First-principles data

Task: estimate the r²SCAN+rVV10 result for an ultrathin sheet of PbSnSe₃ (ΔL/L0 = +2.4% along the in-plane direction orthogonal to a shortest lattice vector, other dimensions clamped) (remark: doubtful).
Answer: work function 6.04 eV

Q: What does PBEsol give for a sheet of NbWS2Se2 (+1.5% biaxial strain in its plane) (remark: doubtful)?
A: The work function is 5.81 eV.

Q: What does PBEsol give for an ultrathin sheet of CuAlAsI (biaxially strained in plane by +1.2%) (remark: doubtful)?
A: The work function is 4.32 eV.

Q: What does PBE give for an ultrathin sheet of NiSBr?
A: The work function is 5.28 eV.